First-principles data

## Pt substituting for Ti at the C49-TiSi2(131)/Si(111) interface, at a coverage of 1.3 × 10¹⁴ atoms cm⁻²
HSE06 results
remark: another sort of site lies lower; an idealized interface; the same calculation in r2SCAN failed its lab check
barrier height for electrons (ΦB,n): 0.70 eV
barrier height for hole injection from the contact: 0.45 eV

## Ru(0001) in contact with Zr-ended CaZrO3(010) (orthorhombic perovskite type)
r²SCAN+rVV10 results
interfacial separation: 1.80 Å